First-principles data

compound  space group  case  method  remark  result
La3LuCo2Sn5  Cm  -  DFT-r2SCAN  -  density of states within about 0.4 eV of the Fermi level 0.702 states/eV per atom; energy of mixing from Lu4Co2Sn5 and La4Co2Sn5 in the C2/m structure 22.79 meV/atom
Cd2Zn3S4Se  I-4m2  (100) surface, 5.9 Å film  MACE-MPA-0 (machine-learned potential)  -  surface energy 0.39 J/m2
In₅Zr₄Sc (110) surface  P4/mmm, #123  8.8 Å thick film  DFT-HSE06  -  work function 3.87 eV
AlGa₇N₅P₃  Pm, #6  neutral vacancy on the Ga sublattice (V_Ga) (site 1 of 7), 32-atom simulation cell  r2SCAN+D3(BJ)  doubtful: the moment doesn't fit the electron count, so bands are partly filled on this k-mesh  calculated gap between filled and empty levels 0.000 eV
MnInF₃ (100) surface  Ama2, #40  4.1 Å thick film  r2SCAN+rVV10  not the ground state  surface energy 0.35 J/m2
CuAg₂Mg (100) surface  I4̄m2, #119  5.9 Å thick film  EAM (force field)  -  surface energy 0.86 J/m2
potassium dichloroiodate(I) (KICl₂)  C2/c, #15  (001) slab, 13.0 Å thick film  DFT-PBEsol  -  surface energy 0.06 J/m2
VFe4AlSi2  R-3m  Ta substituting for V, 1 in 4  DFT-r2SCAN  -  lattice constant a 3.943 Å; lattice constant c 19.36 Å; mean distance from the doped site to its 8 nearest neighbours 2.448 Å; change in volume per atom 1.671 %